Formula; Symmetry; Theory; Enthalpy of formation [eV atom⁻¹]
trigonal Cu2Ge2MoTe5; P312, No. 149; r2SCAN+rVV10; -0.06